Crystal & Space group & Case & Theory & Remark & Result \\
\hline
CaIrO3-type Ga$_2$O$_3$ & - & - & RPBE & doubtful: it includes the strain energy of another functional's geometry & energy relative to the C2/m phase 232.3 meV atom⁻¹ \\
ordered Cd$_{0.25}$Zn$_{0.75}$O & Cm & +2% uniaxial strain along [100], other dimensions held & DFT-PBE & doubtful: the gap is so narrow that the bands may be inverted & average electron effective mass 0.07 m_0 \\